DFT results

monoclinic AgBi4Co in P21/c; DFT (PBE); near-Fermi-level density of states (DOS, window half-width ≈ 0.4 eV): 0.667 states/eV per atom